crystal, symmetry, system, functional, remark, result
m-ZrO2, -, "fluorine incorporated on the oxygen sublattice adjacent to calcium incorporated on the zirconium sublattice, charge 0, spin 1/2, on the O site with 3 Zr at a mean 2.09 Å, about C1 symmetry, nucleus: Zr with 7 O at 2.05 to 2.30 Å, 4.03 Å from the atom with the most spin", HSE06 hybrid DFT, "this charge is never the stable one; the sign means little, as η is near 1", ⁹¹Zr quadrupole coupling constant CQ 25.0 MHz; ηQ 0.91
HfZrO4, Pc, "nitrogen incorporated on the oxygen sublattice adjacent to nitrogen incorporated on the oxygen sublattice, polar orthorhombic phase, Hf and Zr in alternate (001) planes, charge +1, spin 1/2, on the O site with 1 Hf and 2 Zr at a mean 2.11 Å and the O site with 1 Hf and 2 Zr at a mean 2.11 Å, about C1 symmetry, nucleus: Zr with 6 O at 2.11 to 2.34 Å and 1 N at 2.19 Å, 3.03 Å from the atom with the most spin", PBEsol on HSE06 geometries, -, ⁹¹Zr quadrupole coupling constant CQ 22.8 MHz; spin density integrated over the atom's Voronoi cell 0.044 electrons